Simulation summary

1. gas-phase protolysis of Rh(hfac)(CO)2 by N2H4 to Rh(NH2NH)(CO)2 + H(hfac), Hhfac: hexafluoroacetylacetone (enol), hfac: hexafluoroacetylacetonate: PBE0-D3(BJ)//ωB97X-D3(BJ) (remark: the same calculation in ωB97M-V missed its lab check on activation energies; DFT didn't confirm the whole path) enthalpy of the singlet transition state for step 1 of 2 relative to the separated reactants at 298 K 16.1 kJ/mol
2. free-standing (100) slab of tetragonal (P42/nmc) HfO2 with 8 cation layers, indexed on a 3.6 × 3.6 × 5.2 Å cell, with 4 H2O taken up on each face per 37 Å² cell: one-shot HSE06 on r²SCAN+rVV10 orbitals and geometries (remark: not checked against measurements; it may have no barrier to the lower form; some molecules are loosely bound and turn easily; sensitive to the arrangement of H; only metastable; the k-mesh can miss a band edge) EA (bulk band edge, lower-vacuum-level surface) 1.68 eV
3. monoclinic zirconium(IV) oxide, F atom occupying an O lattice site paired with a F interstitial (F_O–F_i), charge +1, spin 1/2, on the O site with 3 Zr at a mean 2.09 Å, about C1 symmetry, nucleus: Zr with 7 O at 2.06 to 2.32 Å and 1 F at 2.18 Å, 2.24 Å from the atom with the most spin: DD-PBE0 on HSE06 geometries (remark: the isotropic part lacks core polarization) ⁹¹Zr dipolar hyperfine term T (A∥ = a_iso + 2T) -1.31 MHz
4. amorphous In-Zn mixed oxide with a molar In-to-Zn ratio of 1:5, Zn atom (bonded to 4 O; 3.93 Å from the defect) at an O vacancy (charge 0; the missing O was bonded to 1 In and 3 Zn; nearest metals Zn at 1.3 Å, Zn at 1.5 Å, Zn at 2.1 Å, In at 2.6 Å and In at 3.4 Å): DFT-r2SCAN (remark: not checked against measurements; a learned potential made the glass; includes a lasting rearrangement of the glass; with the core hole its sign may differ) initial-state ΔBE(Zn 1s) vs. the Zn mean in the defect-free film -0.40 eV, change in the atom's initial-state Zn 1s binding energy on introducing the defect -0.26 eV
5. reaction Ru(hfac)2(CO)2* + O* → Ru(hfac)2(CO)* + CO2* on Ru(0001), hfac: hexafluoroacetylacetonate: rev-vdW-DF2 (remark: this method missed its lab check; a lower path, on which other bonds change too, may exist) E_a relative to separately adsorbed reactants 1.94 eV
6. C diffusion along the coincidence interface of Ir(111) with two sheets of graphene, matched at 13:16 surface cells, rotated by 13.9°, graphene strained by -0.5% and -0.5%: r²SCAN+rVV10 (remark: the same calculation in r2SCAN missed its lab check; an idealized interface) relative energy of substitutional C, referenced to the most stable C state there 1.96 eV, excess energy of C on an interstitial site over the most favorable C configuration there 0.00 eV
7. the aqueous cleavage of the Ge-O bond of Ge(OH)3-OSiH3 (a cluster model of SiGe's oxide) by F⁻, 2 further explicit waters, etchant at 1 mol/L, associative path: r²SCAN-D4/SMD//B3LYP-D4 (remark: this method missed its lab check) ΔG‡(25 °C, largest rise from reactants or any earlier minimum) 47.4 kJ/mol, per-bond log10 TST rate (rate in s⁻¹) for 1 M etchant at T = 25 °C 4.5
8. Zr substituting for one Al atom at a depth of 2.1 Å in Al/Ru-terminated RuAl(110): RPBE on rescaled rev-vdW-DF2 geometries (remark: the same calculation in rev-vdW-DF2 missed its lab check on pure metals) Zr_Al defect formation energy with chemical potentials from solid Zr and solid Al -0.13 eV, E_seg (vs. equivalent site 4.2 Å deep, negative when this site is preferred) -0.10 eV